First-principles data

The (11-20) surface of In2PSb (R3m) (6.6 Å film) was studied in PET-OMAD-S (machine-learned potential), where its surface energy equals 0.49 J/m2.
The (110) facet of aluminium nitride (No. 216) (4.6 Å slab) was studied in r2SCAN (remark: doubtful: it includes the strain energy of another functional's geometry), where its surface energy equals 2.62 J/m2.
Within PBE, the (11-20) surface of ferroelectric LiTaO3 (R3c) (10.3 Å film) (remark: doubtful: it includes the strain energy of another functional's geometry) is found to have a surface energy of 1.21 J/m2.
The (10-10) surface of MoN (P63/mmc) (12.4 Å film) was studied in PET-OMAD-S (machine-learned potential), where its surface energy equals 1.85 J/m2.
The (010) facet of RuGeO<sub>4</sub> (No. 65) (6.3 Å slab) was studied in PBEsol, where its surface energy equals 1.22 J/m2.
In the lab, Au (fcc, Fm-3m) shows a mean surface energy of 1.4 J/m² (solid surface tension). Within PBEsol, the (001) surface of Au (Fm-3m) (12.2 Å film) is found to have a surface energy of 1.17 J/m2.
The (11-20) facet of Sb<sub>2</sub>InP<sub>3</sub> (No. 187) (9.3 Å slab) was studied in MACE-MPA-0 (machine-learned potential), where its surface energy equals 0.03 J/m2.
Within vdW-DF-C09, the (010) facet of AlB<sub>3</sub>N<sub>3</sub>P (No. 8) (5.6 Å slab) (remark: doubtful: it includes the strain energy of another functional's geometry) is found to have a surface energy of 1.43 J/m2.
Within PBE, the (100) facet of KLaTi<sub>2</sub>O<sub>6</sub> (No. 121) (11.1 Å slab) is found to have a surface energy of 0.74 J/m2.
The (11-20) surface of W6Mo (R-3) (11.9 Å film) was studied in MACE-MPA-0 (machine-learned potential), where its surface energy equals 3.53 J/m2.
The (100) facet of CoAg<sub>2</sub>Cu (No. 40) (6.5 Å slab) was studied in SevenNet-l3i5 (machine-learned potential), where its surface energy equals 0.90 J/m2.
Within SevenNet-0 (machine-learned potential), the (110) facet of Ni<sub>2</sub>AuSn (No. 225) (6.6 Å slab) is found to have a surface energy of 1.00 J/m2.
The (100) facet of RuNiSi<sub>2</sub> (No. 31) (7.5 Å slab) was studied in r2SCAN, where its surface energy equals 2.16 J/m2.
Within r2SCAN, the (001) facet of rutile ruthenia (7.7 Å slab) (remark: doubtful: it includes the strain energy of another functional's geometry) is found to have a surface energy of 2.05 J/m2.
Within LDA, the (11-20) facet of HfTaC<sub>2</sub> (No. 166) (9.5 Å slab) is found to have a surface energy of 4.00 J/m2.
Experimentally, Si3N4 (phase not stated) has a mean surface energy of 1.8 J/m² (powder, clean, not oxidised). Within PBEsol, the (0001) facet of β-trisilicon tetranitride (No. 176) (7.3 Å slab) (remark: doubtful: it includes the strain energy of another functional's geometry) is found to have a surface energy of 2.99 J/m2.
The (001) facet of CoPd (No. 12) (4.4 Å slab) was studied in PBEsol, where its surface energy equals 2.14 J/m2.
Within RPBE, the (110) facet of VCo<sub>2</sub>Si (No. 225) (8.0 Å slab) (remark: doubtful: it includes the strain energy of another functional's geometry) is found to have a surface energy of 1.90 J/m2.
Within PBEsol, the (11-20) facet of w-indium mononitride (7.1 Å slab) is found to have a surface energy of 1.42 J/m2.
The (110) surface of B2 NiAl (Pm-3m) (22.3 Å film) was studied in LDA, where its surface energy equals 1.92 J/m2.
Within PET-MAD-S 1.6 (machine-learned potential), the (010) facet of HfZrSi<sub>2</sub> (No. 11) (7.6 Å slab) is found to have a surface energy of 2.01 J/m2.
Within PBEsol, the (110) facet of HfCu (No. 221) (4.5 Å slab) is found to have a surface energy of 1.95 J/m2.
The (111) facet of cubic dimagnesium stannide (3.9 Å slab) was studied in PBE, where its surface energy equals 0.50 J/m2.
The (10-10) facet of wurtzite cadmium(II) telluride (No. 186) (4.0 Å slab) was studied in SevenNet-0+D3(BJ) (machine-learned potential), where its surface energy equals 0.28 J/m2.
Within MACE-MPA-0 (machine-learned potential), the (100) facet of TiPdSi<sub>2</sub> (No. 31) (5.9 Å slab) is found to have a surface energy of 1.29 J/m2.
The (110) surface of cubic BAs (F-43m) (15.3 Å film) was studied in LDA (remark: doubtful: it includes the strain energy of another functional's geometry), where its surface energy equals 1.82 J/m2.
The (11-20) facet of rubidium hexafluoroantimonate (No. 148) (7.7 Å slab) was studied in r2SCAN, where its surface energy equals 0.13 J/m2.
Within PBE, the (11-20) facet of wurtzite mercury(II) selenide (6.6 Å slab) is found to have a surface energy of 0.11 J/m2.
Experiment gives Mo (Im-3m) a mean surface energy of 1.96 J/m² (solid at melting point). The (001) facet of bcc molybdenum (9.4 Å slab) was studied in LDA (remark: doubtful: it includes the strain energy of another functional's geometry), where its surface energy equals 3.60 J/m2.
Within PBE, the (010) facet of CsYAg<sub>8</sub> (No. 12) (4.7 Å slab) is found to have a surface energy of 0.53 J/m2.
Within PBE, the (11-20) surface of PdZn (R-3m) (8.5 Å film) (remark: doubtful: it includes the strain energy of another functional's geometry) is found to have a surface energy of 1.14 J/m2.
Within TPSS, the (001) surface of SrZrO3 (Pnma) (8.6 Å film) (remark: doubtful: it includes the strain energy of another functional's geometry) is found to have a surface energy of 1.16 J/m2.